Simulation summary

orthorhombic La3CuN in Pnma was studied in r²SCAN, where its principal EFG component Vzz at the Cu site equals 1.67 ×10²¹ V/m², its Cu-site field-gradient asymmetry parameter equals 0.22, its abs(CQ) for Cu equals 8.89 MHz, its Cu NQR frequency ν_NQR (highest line) equals 4.48 MHz, its principal EFG component Vzz at the N site equals -0.85 ×10²¹ V/m² and its N-site field-gradient asymmetry parameter equals 0.82. Within r²SCAN, hexagonal ScFe3Si2 in P6/mmm is found to have a principal EFG component Vzz at the Sc site of 0.53 ×10²¹ V/m², a Sc-site field-gradient asymmetry parameter of 0.00, an abs(CQ) for Sc of 2.82 MHz, a Sc NQR frequency ν_NQR (highest line) of 0.604 MHz, a principal EFG component Vzz at the Fe site of -3.15 ×10²¹ V/m² and a Fe-site field-gradient asymmetry parameter of 0.41.